Computed values

compound & system & functional & remark & result \\
\hline
amorphous 1:3:6 indium-gallium-zinc oxide & Zn atom (bonded to 4 O at 1.93 to 2.00 Å), sample 4, generated by quenching, no defect introduced & LAK on r2SCAN geometries & such values missed their lab check; a learned potential made the glass & electric quadrupole interaction constant C_Q(⁶⁷Zn) 8.8 MHz \\
clean W(110) surface & reaction Mo(CO)6 → Mo(CO)5* + CO* at a full inhibitor layer of bis(dimethylamino)dimethylsilane (bound by SiMe2(NMe2)2 → SiC4H12N* + C2H6N*; 1.3 per nm²), 1.48 nm² supercell & optB88-vdW//r2SCAN+rVV10 & not checked against measurements; other bonds change too; the inhibitors move aside, over an unknown barrier & ΔEr for forming the adsorbed products from the non-interacting reactants -1.81 eV \\
reaction Ru(C6H6)(chd)* → Ru(cyclo[CCHCHCHCHCH])(chd)* + H* on Ru(0001) precovered with 3.8 CO per nm² & 1.59 nm² cell, chd: 1,3-cyclohexadiene & RPBE//rev-vdW-DF2 & this method puts whole depositions too far uphill & energy of reaction with all species adsorbed separately -1.10 eV \\
H-doped ZnO (P63mc, 6.25% of O sites substituted, 2.6×10²¹ cm⁻³) & neutral dopants in a periodic supercell, lattice constants fixed at the undoped r2SCAN values, 3m site symmetry, without SOC & HSE06 on r2SCAN geometries & not checked against measurements; another form is close in energy, and other methods may prefer it & shift of the valence band maximum on doping, referenced to the host atomic cores -0.067 eV; spectral weight retained by the valence band edge 79 %; hydrogen character of the valence band edge 0.0 %; ΔEC on doping (host-core aligned) 0.183 eV; band-unfolding weight of the CBM state 91 %; H character at the bottom of the conduction band 4.2 % \\
HfF4(100) & reaction Hf* + CH3CN(g) → Hf(CH3CN)* at a top Hf atom (originally bonded to 6 F), 1.52 nm² cell & HSE06-D3(BJ)//r2SCAN+rVV10 & not checked against measurements & reaction energy of ligand uptake -1.62 eV \\
amorphous In-Ga-Zn oxide (In:Ga:Zn = 3:1:2) & O atom (bonded to 3 In at 2.10 to 2.22 Å), defect-free, quenched sample 5 & HSE06 on r2SCAN geometries & such values missed their lab check; a learned potential made the glass & nuclear quadrupole coupling constant C_Q of ¹⁷O 5.92 MHz \\
clean Rh(111) surface & C atom (bonded to 3 H and C) of intact adsorbed EtCOOH, surface coverage 1.01 nm⁻² & RPBE ΔSCF on r2SCAN+rVV10 geometries & not checked against measurements; the hole is probably overscreened in this small cell; a charge-transfer final state, so the main line may lie higher & C 1s binding energy shift relative to C bonded to 3 H and C in gas-phase propionic acid, after adding the work function of the adsorbate-free surface -0.32 eV \\
amorphous Ta2O5 with 4.7 OH/nm² & reaction Hf(NMe2)4 → Hf(NMe2)3* + NMe2* (Hf(NMe2)4 = tetrakis(dimethylamido)hafnium), 1.27 nm² supercell & optB88-vdW//r2SCAN+rVV10 & not checked against measurements; one patch of a glass that a learned potential made; the slab has a lower form & ΔEr for forming the adsorbed products from the non-interacting reactants -2.20 eV \\